Within r2SCAN, Ni_Al at the Σ3 (111)[1-10] STGB in CsCl-type IrAl (0.62 nm² per solute atom) (remark: not checked against measurements; the solute relaxes over 1 Å off that site) is found to have a segregation energy from a substitutional site in bulk IrAl (negative if bound) (most stable site) of 0.51 eV.